Computed values

Tm2CdPb3 (Cmmm, No. 65) by r²SCAN → bulk modulus 60 GPa
Sn2SeBr2 (R-3m, No. 166) by HSE06, on the structure from r²SCAN+rVV10, of the electrons alone, at long wavelengths → birefringence in HSE06 0.690, refractive index in HSE06 2.864
Ag2Ga2TeS3 (C2) by r²SCAN → formation energy -0.53 eV per atom
SrZnCo(PO4)2 (P-1, No. 2) by Boltzmann equation in r²SCAN+U (remark: without scattering by spins) → ratio of the best direction's lattice thermal conductivity to the worst's at 300 K by the Boltzmann equation in r2SCAN+U 1.25, lattice thermal conductivity in r2SCAN+U at 300 K in the worst direction 2.00 W/(m K), mean lattice thermal conductivity at 300 K by the Boltzmann equation in r2SCAN+U 2.24 W/(m K)
Na2TiNbSi2O8(PO4) (Cc, No. 9), (111)-oriented surface by r²SCAN → surface energy 1.04 J/m²
Ca4Al2Si2O11 (Cc, No. 9), temperature: 300 by Boltzmann equation in the hybrid HSE06 → mean lattice thermal conductivity at 300 K by the Boltzmann equation in HSE06 2.31 W/(m K), lattice thermal conductivity in its worst direction at 300 K by the Boltzmann equation in HSE06 2.04 W/(m K), ratio of the best direction's lattice thermal conductivity to the worst's at 300 K by the Boltzmann equation in HSE06 1.25, mean width of the phonons, as a share of their frequency, in HSE06 at 300 K 4.0 %, share of the lattice thermal conductivity that is tunnelling between modes at 300 K by the Boltzmann equation in HSE06 49.40 %
melilite-type Ba2MgSi2O7, (101)-oriented surface by r²SCAN → ionization energy 5.23 eV
CuIn2AsTe2 (I-4m2, No. 119) by HSE → calculated band gap 0.57 eV
Sc5Si6 (Cmmm, No. 65) by isotropic Eliashberg theory in r²SCAN → superconducting temperature by isotropic Eliashberg theory in r2SCAN, with any correction for spin-orbit coupling 0.0 K
La2SeF4 (R-3m, No. 166) by BSE on r²SCAN → linear dichroism of the F K edge 0.49 Mb, depth of the F K edge's first peak under the conduction band by the Bethe-Salpeter equation 1.2 eV
Th3Cd2C (P4132), (110) surface by r²SCAN → work function 3.26 eV
CdZnTe2 (R3m, No. 160) by G₀W₀@r²SCAN, with spin-orbit coupling where it matters, averaged at 300 K, over all directions → mean hole mass by G0W0 0.434 mₑ
Tb2CTe (P6_3/mmc, No. 194) by HSE → volume 22.6 Å³ per atom
La3Mg7Tl4 (C2/m, No. 12) by r²SCAN → formation energy -0.34 eV per atom
RuSn2 (I4/mcm, No. 140) by r²SCAN+rVV10 → formation energy -0.14 eV per atom
Sr3Ga3Ge2TaO14 (P321) by HSE → magnetic moment 0.00 μB per atom
orthorhombic Cr2B by GGA-PBEsol → shear modulus 198 GPa, Young's modulus 492 GPa
Sc5Se5S (C2/m, No. 12), (101)-oriented surface by r²SCAN → surface energy 0.54 J/m²
cubic perovskite SrFeO3 (Pm-3m, No. 221), (211)-oriented surface by r²SCAN → work function 5.27 eV
LaPd8Cu4 (I4/mmm, No. 139), (112)-oriented surface by r²SCAN → surface energy 1.64 J/m²
Ga2O3 (Cmc21) by r²SCAN → density 4.35 g/cm³, energy above competing phases 98 meV/atom, cohesive energy 4.83 eV/atom; vs lab value: Ga2O3 (C2/m): cohesive energy 4.94 eV per atom (heats of formation); Ga2O3 (α, R-3c): density 6.44 g/cm³ (X-ray density)
TaNb3Te8 (P-6m2, No. 187) by r²SCAN → width of the hyperbolic range of photon energy 0.00 eV, chroma C* 7, lightness L* 70, redness a* -4, yellowness b* 6, least plasma energy over polarisations 0.62 eV
orthorhombic Zr3N4 by r²SCAN+rVV10 → density 6.34 g/cm³, energy above competing phases -37 meV/atom, cohesive energy 7.18 eV/atom; vs lab value: Zr3N4 (cubic (c-Zr3N4), I-43d): density 7.15 g/cm³
Ag2W2O7 (P-1, No. 2) by r²SCAN+rVV10 → formation energy -1.77 eV per atom
AgZn2InTe4 (I-4) by r²SCAN with independent particles and HSE06's gap → spread of the onset of absorption between polarisations 0.02 eV, electronic permittivity by independent particles 8.07, limiting solar efficiency of a film 500 nm thick 30.1 %, absorption coefficient at 589 nm 4.87 per μm
TiNb5C5 (C2/m, No. 12) by r²SCAN → formation energy -0.72 eV per atom
α-BiB3O6 by HSE → lattice thermal conductivity along a at 300 K by the Boltzmann equation in HSE06 6.27 W/(m K), lattice thermal conductivity along b at 300 K by the Boltzmann equation in HSE06 3.10 W/(m K), lattice thermal conductivity along c at 300 K by the Boltzmann equation in HSE06 2.64 W/(m K), free path beyond which half of the heat is carried at 300 K by the Boltzmann equation in HSE06 9.4 nm, mean lattice thermal conductivity with one isotope of each element at 300 K by the Boltzmann equation in HSE06 3.76 W/(m K), share of the heat-carrying phonons' scattering that is by four-phonon collisions at 300 K by the Boltzmann equation in HSE06 29.7 %
ScTa4C5 (R-3m, No. 166) by r²SCAN, intrinsic part, bands filled at 300 K → spin Hall conductivity in r2SCAN with the spin along its own flow 154 ħ/e S/cm, spin Hall conductivity in r2SCAN -52 ħ/e S/cm
Fe13Co3 (P4/mmm, No. 123), (201)-oriented surface by r²SCAN → surface energy 2.70 J/m²
Cu2ZrSe2S (C2/m) by phonons at Γ and the response to a field (r²SCAN) → static permittivity, as AMSET was given it 14.9, polar phonon's effective energy 27 meV
BeAl2O4 (Pnma, No. 62) by r²SCAN → static dielectric constant 8.8; vs lab value: static permittivity 8.93 (chrysoberyl)
Li2Mg2Ge5O13 (P-1, No. 2), temperature: 300 by Boltzmann equation in r²SCAN → mean lattice thermal conductivity in r2SCAN at 300 K 1.23 W/(m K), lattice thermal conductivity in its worst direction at 300 K by the Boltzmann equation in r2SCAN 0.90 W/(m K), ratio of the best direction's lattice thermal conductivity to the worst's at 300 K by the Boltzmann equation in r2SCAN 1.64, mean width of the phonons, as a share of their frequency, at 300 K by the Boltzmann equation in r2SCAN 7.30 %, share of the lattice thermal conductivity that is tunnelling between modes at 300 K by the Boltzmann equation in r2SCAN 62.00 %